Calculated properties

Formula & Symmetry & System & Theory & Remark & Result & experiment \\
\hline
yttrium hexaboride & Pm-3m, no. 221 & ε_[111] = +3%, uniaxial & mBEEF & - & electronic DOS in a window of about ±0.2 eV centered on the Fermi energy 0.115 states/eV per atom; strain-induced change in total energy 2.509 meV per atom; axial stress under uniaxial loading (tensile positive) 2.612 GPa & - \\
Ba₂Sn₃Ge & Imm2, no. 44 & - & MS-B86bl & - & electronic DOS in a window of about ±0.2 eV centered on the Fermi energy 0.485 states/eV per atom & - \\
SrNi₂Sb₂ & I4/mmm, no. 139 & - & BEEF-vdW & - & electronic DOS in a window of about ±0.2 eV centered on the Fermi energy 0.521 states/eV per atom & - \\
HoAs₂O₄I & P4/mmm, no. 123 & - & PBEsol & - & electronic DOS in a window of about ±0.2 eV centered on the Fermi energy 0.268 states/eV per atom; spin polarization P close to the Fermi level -82.15 %; largest single-site spin moment (m_max) 3.813 μB & - \\
Ge₂CdBi₂ & I4/mmm, no. 139 & lattice parameters set to Sn₂CdBi₂ values & vdW-DF3-opt1 & - & electronic DOS in a window of about ±0.2 eV centered on the Fermi energy 0.560 states/eV per atom & - \\
MnPt₃Pd & Imm2, no. 44 & - & HSE06 & not the ground state & electronic DOS in a window of about ±0.2 eV centered on the Fermi energy 0.468 states/eV per atom; spin polarization P close to the Fermi level -46.65 %; largest single-site spin moment (m_max) 4.377 μB & - \\
Zr₄Nb₄Mo & I4/mmm, no. 139 & - & MS-B86bl & - & electronic DOS in a window of about ±0.2 eV centered on the Fermi energy 1.470 states/eV per atom & - \\
Pt₇Al & Fm-3m, no. 225 & lattice parameters set to Hg₇Al values & HSE06 & - & electronic DOS in a window of about ±0.2 eV centered on the Fermi energy 1.500 states/eV per atom & - \\
LuCu₂Si & Cmcm, no. 63 & - & r²SCAN & - & electronic DOS in a window of about ±0.2 eV centered on the Fermi energy 0.377 states/eV per atom & - \\
hcp nickel & - & applied [0001]–[1-100] shear of +0.75% & PBEsol & - & electronic DOS in a window of about ±0.2 eV centered on the Fermi energy 1.965 states/eV per atom; ⟨vF⟩ 2.187 10⁵ m/s; spin polarization P close to the Fermi level -83.28 %; largest single-site spin moment (m_max) 0.704 μB; strain-induced change in total energy 0.114 meV per atom; stress in shear 0.480 GPa & unstrained Ni (fcc, Fm-3m): ordered moment 0.6 μB (for Ni, 0 K, neutron diffraction) \\
SrPd₂GaAl & I-4m2, no. 119 & - & BLYP & - & electronic DOS in a window of about ±0.2 eV centered on the Fermi energy 0.502 states/eV per atom & - \\
Hf₄BC₃ & Pm-3m, no. 221 & ε_[111] = +1.6%, uniaxial & r²SCAN & - & electronic DOS in a window of about ±0.2 eV centered on the Fermi energy 0.255 states/eV per atom; strain-induced change in total energy 3.799 meV per atom; axial stress under uniaxial loading (tensile positive) 6.075 GPa & - \\
HfZrIr₂Co₂In₂ & P-4m2, no. 115 & - & PBEsol+SOC & - & electronic DOS in a window of about ±0.2 eV centered on the Fermi energy 0.391 states/eV per atom; largest single-site spin moment (m_max) 0.964 μB; largest orbital moment magnitude on any atom 0.026 μB & - \\
AuSn₄InSb₄ & P2, no. 3 & ε_[001] = -1%, uniaxial & rev-vdW-DF2 & doubtful & electronic DOS in a window of about ±0.2 eV centered on the Fermi energy 0.485 states/eV per atom & - \\
In3BN3P & Cm & - & r²SCAN & - & electronic DOS in a window of about ±0.2 eV centered on the Fermi energy 0.045 states/eV per atom & - \\
Pd2Se & P63/mmc & - & N12-SX & - & electronic DOS in a window of about ±0.2 eV centered on the Fermi energy 0.407 states/eV per atom & - \\
Fe2CoNi & P4/mmm & - & r2SCAN+SOC & - & electronic DOS in a window of about ±0.2 eV centered on the Fermi energy 0.854 states/eV per atom; largest single-site spin moment (m_max) 2.849 μB; largest orbital moment magnitude on any atom 0.066 μB & - \\
Mg₂Co₂Pb & P4/mbm, no. 127 & - & PBEsol+SOC & - & electronic DOS in a window of about ±0.2 eV centered on the Fermi energy 0.775 states/eV per atom; largest single-site spin moment (m_max) 0.580 μB; largest orbital moment magnitude on any atom 0.036 μB & - \\
V₃Fe₄Ga & Pmmm, no. 47 & - & PBEsol & - & electronic DOS in a window of about ±0.2 eV centered on the Fermi energy 0.966 states/eV per atom; spin polarization P close to the Fermi level 51.53 %; largest single-site spin moment (m_max) 1.089 μB; magneto-crystalline anisotropy energy per atom (positive values indicate an easy axis) -0.005 meV per atom; magnetocrystalline anisotropy energy density (positive for an easy axis) -0.065 MJ/m³; orbital magnetic moment of the most magnetic element 0.006 μB & - \\
YGaGe & P63/mmc & - & HSE06 & - & electronic DOS in a window of about ±0.2 eV centered on the Fermi energy 0.189 states/eV per atom & - \\
IrNi₆Ag & P4/mmm, no. 123 & - & HSE12 & - & electronic DOS in a window of about ±0.2 eV centered on the Fermi energy 0.252 states/eV per atom; spin polarization P close to the Fermi level -28.15 %; largest single-site spin moment (m_max) 1.084 μB & - \\
tungsten digermanide & P6₂22, no. 180 & - & r²SCAN & - & electronic DOS in a window of about ±0.2 eV centered on the Fermi energy 0.244 states/eV per atom; polycrystalline shear modulus in the Voigt-Reuss-Hill approximation 109.0 GPa; Hill-averaged Young's modulus 274.2 GPa; elastic tensor component C11 317.5 GPa; elastic tensor component C12 83.28 GPa; elastic tensor component C13 134.5 GPa & - \\
Sr₆Pt₂Au & P-31m, no. 162 & - & vdW-DF3-opt1 & - & electronic DOS in a window of about ±0.2 eV centered on the Fermi energy 0.499 states/eV per atom & - \\
Rb₂Sc₂P₂S & I4/mmm, no. 139 & - & HSE06 & - & electronic DOS in a window of about ±0.2 eV centered on the Fermi energy 0.156 states/eV per atom & - \\